Simulation summary

PET-OMAD-S (machine-learned potential) run on trigonal LiInO2 (lithium indium oxide) in P3m1, no. 156 finished: lowest optical-branch frequency at the BZ center (negative for an imaginary mode) = 198.4 cm-1, average lattice thermal conductivity at 300 K = 7.772 W/m-K, κ_ph(300 K) perpendicular to the c axis = 8.026 W/m-K, lattice thermal conductivity κ_L along c at 300 K = 7.263 W/m-K, average lattice thermal conductivity of the isotopically pure crystal at 300 K = 7.792 W/m-K
DFT-r2SCAN run on orthorhombic Hf2Zr2CN in Cmmm, no. 65 finished: cell volume per atom = 16.2 Å³ per atom
DFT-PBEsol run on tetragonal Ba2ZrTiN4 (barium zirconium titanium nitride) in P4mm, no. 99, +1.2% biaxial strain in the (001) plane finished: lowest optical-branch frequency at the BZ center (negative for an imaginary mode) = 78.77 cm-1
PET-OMAD-S (machine-learned potential) run on MgCd3Se4 in P-43m finished: speed of sound (shear waves, polycrystal) = 1.659 km s⁻¹, elastic-constant Debye temperature T_D = 184.2 K
DFT-PBEsol run on trigonal NaInRuH6 (sodium indium ruthenium hydride) in P312, no. 149 finished: formation energy per atom = -0.13 eV atom⁻¹
WC run on Rh3PtAl4 in P4/mmm finished: D(E) averaged from about 0.2 eV below to about 0.2 eV above E_F = 0.437 states/eV per atom
DFT-PBEsol run on orthorhombic Lu4Se3O4 in Amm2, no. 38 finished: lowest optical-branch frequency at the BZ center (negative for an imaginary mode) = 35.18 cm-1
DFT-HSE06 run on SrCaRh4Sn4 in Cmmm (remark: without LO-TO splitting) finished: maximum zone-center phonon frequency (no LO-TO splitting) = 233 cm-1